Formula; Space group; Functional; Average Born effective charge of In [e]
Ba2InUS6; P2_1/c; derived from Berry phases for the Born charges (r2SCAN); 4.82